First-principles data

HSE06 ΔSCF on r²SCAN+rVV10 geometries gives a surface Zn atom (bonded to 3 O, and to N of the adsorbate; 1.1 Å below the adsorbate-free surface's top heavy atom) beside the adsorbed product of the step O-H* + In(NMe2)3 → O-In(NMe2)2* + HNMe2 on hydroxylated wurtzite ZnO(0001), with 5.6 bridging OH per nm² (coverage 0.92 per nm²) (remark: its lab check passed, but had no case like this; the slab has an unscreened polarization field; the slab's own field lowers the top's lines by roughly 0.2 eV against the substrate's; the product may have lower forms; less sure, as electrons probably drifted into a level that the hole pulls down) a core-level Zn 2p3/2 binding-energy shift (relative to the substrate's own line) of 0.28 eV.